Calculated properties

| Crystal | Symmetry | System | Method | Remark | Electron affinity [eV] |
|---|---|---|---|---|---|
| LiCrSe$_2$(10-10) slab | P-3m1 | 9.5 Å thick film | LDA+U | - | 5.67 |
| LiInSi$_2$O$_6$ pyroxene(001) slab | - | 10.1 Å thick film | mBEEF | - | 4.17 |
| BiIn2SbTe6 | - | sheet | TASK | doubtful | 4.31 |
| ZnSnO3 | Pnc2 | (010) surface, 15.6 Å film | DFT-LDA | - | 5.31 |